Calculated properties

revPBE gives ZrZn2In (P4/mmm) a formation energy of -0.29 eV atom⁻¹.
PW91 predicts that ordered PbMnP0.25As0.75 (Pmm2) (remark: doubtful: it includes the strain energy of another functional's geometry) has a formation energy of -0.03 eV atom⁻¹.
SevenNet-l3i5 (machine-learned potential) gives CoZrN2Cl (F222) (remark: doubtful) a formation energy of -0.46 eV atom⁻¹.
vdW-DF-cx gives TaNbO5 (Cmcm) (remark: doubtful: it includes the strain energy of another functional's geometry) a formation energy of -2.71 eV atom⁻¹.